DyCoSn [Pnma]; DFT (PBEsol); surface energy weighted by Wulff facet area fractions 1.33 J m-2; largest {hkl} Wulff area fraction 37 %; Wulff shape flatness 1.046; elongation of the equilibrium crystal shape 1.19; degree of sphericity of the equilibrium crystal habit 0.94; 5 nm particle formation energy -0.330 eV/atom
W2Zr [Fd-3m]; DFT (r2SCAN); surface energy weighted by Wulff facet area fractions 3.16 J m-2; Wulff shape flatness 1; elongation of the equilibrium crystal shape 1; degree of sphericity of the equilibrium crystal habit 0.98; 5 nm particle formation energy 0.312 eV/atom